Calculated properties

| Compound | Space group | Functional | Result |
|---|---|---|---|
| IrRhP4 | Pc | DFT-LDA | median of the optical transition energies 3.745 eV; E_mix (ref. RhP2 and IrP2, both P21/c) -0.620 meV per atom |
| In2AlAsSb2 | P1 | HSE12 | median of the optical transition energies 4.082 eV |
| Ba2Cu3AgO4 | C2/m | GGA-PBEsol | median of the optical transition energies 4.621 eV; E_mix (ref. BaCu2O2 and BaAg2O2, both I41/amd) -2.574 meV per atom |
| Ag2Ga2SSe3 | C2 | HSEsol | median of the optical transition energies 5.755 eV |
| GeSiN2O | Cc | SCAN | median of the optical transition energies 10.52 eV |
| Mg3V2O8 | R-3m | HSE | median of the optical transition energies 9.041 eV |
| Li2Ga2SeS3 | C2 | HSE | median of the optical transition energies 7.606 eV; E_mix (ref. LiGaS2 and LiGaSe2, both I-42d) 3.792 meV per atom |
| As2SSe2 | C2/m | PBE0 | median of the optical transition energies 3.381 eV |